## Sn2ZrHfS8 [#21]
DFT-PBEsol results
average electron effective mass: 0.65 mₑ

## Cd2MgZnTe4 [P-42m]
DFT-PBEsol results
average electron effective mass: 0.09 mₑ

## Bi2Ca4O [#139]
DFT (LDA) results
average electron effective mass: 0.18 mₑ

## Al2In4P3As3 [#8]
TPSS results
average electron effective mass: 0.06 mₑ

## InGa2Al2As5 [Cm]
DFT-PBE results
average electron effective mass: 0.04 mₑ

## ordered Ga0.8Al0.2Sb [#44]
DFT-r2SCAN results
average electron effective mass: 0.04 mₑ

## MgGeO3 (magnesium metagermanate) [#12]
DFT-PBE results
average electron effective mass: 0.34 mₑ

## Cu4SrBaO4 [#119]
DFT-r2SCAN results
average electron effective mass: 0.39 mₑ